Simulation summary

## a-InGaZnO4, O atom (bonded to 1 In, 2 Ga and 1 Zn; 3.04 Å from the defect) at interstitial H (charge -1; as a hydroxyl; nearest metals Zn at 2.5 Å, Zn at 2.6 Å, In at 2.6 Å, In at 2.8 Å and Ga at 2.9 Å)
DFT-r2SCAN results
remark: such values missed their lab check; a learned potential made the glass; metals trap two of the electrons, and in HSE06 such forms are almost never as stable as charge +1; includes a lasting rearrangement of the glass
oxygen-17 quadrupolar coupling C_Q: 2.86 MHz
EFG asymmetry parameter η: 0.77